Simulation summary

According to PET-OMAD-S (machine-learned potential), half-Heusler LiZnAs [F-43m] has a bulk modulus of 58 GPa.
At the PBE0@PBE level, the (11-20) facet of trigonal ordered In0.5Al0.5N [No. 156] (d_slab = 6.6 Å) shows a computed smallest direct gap of 2.873 eV. When In0.5Al0.5N (alloy, wurtzite, P63mc) is measured, the optical gap is 2.56 eV (film, sputtered on sapphire, degenerate n-type 10^20-10^21 cm-3, Burstein-Moss shifted).
According to PBEsol, monoclinic Ga4AlInN6 [No. 8] has a hole mass (harmonic mean over directions) of 0.480 m_e, a shear modulus (Hill average) of 94.44 GPa, a Young's modulus (Hill average) of 240.9 GPa, a highest zone-centre vibration of the computed cell of 718.7 cm⁻¹ and an energy of mixing from InGa5N6 and InAl5N6 in the Cm structure of 7.134 meV/atom.
According to LDA, rhombohedral SnZnO3 [No. 155] has a computed band gap of 1.12 eV. Measurements on SnZnO3 (phase not stated) find a band gap of 3.5 eV (1e+20 carriers per cm³).
At the PBEsol level, a neutral Au vacancy in Au [Fm-3m] (27-atom cell) (remark: doubtful: the k-mesh, or the interpolation on it, may be too coarse) shows a density of states within about 0.4 eV of the Fermi level of 0.244 states/eV per atom.
At the PBEsol level, the (101) facet of tetragonal Zn2BaAs2 (d_slab = 3.9 Å) shows a surface energy of 0.63 J/m².
According to HSE06@PBE, the (010) facet of monoclinic Cd2MgC3N6 [No. 12] (d_slab = 5.2 Å) has a computed smallest direct gap of 3.422 eV.
At the vdW-DF-C09 level, the (100) facet of monoclinic ordered Ta0.5Nb0.5 [No. 11] (d_slab = 11.2 Å) shows a density of states within about 0.2 eV of the Fermi level of 1.258 states/eV per atom.